First-principles data

| Compound | Symmetry | System | Method | Average outward displacement of the defect's nearest neighbors [Å] | Largest displacement magnitude among host-lattice atoms [Å] |
|---|---|---|---|---|---|
| hexagonal Ag2Mg3Sr | P6/mmm | neutral Mg vacancy, 36-atom cell | r2SCAN meta-GGA | -0.023 | 0.095 |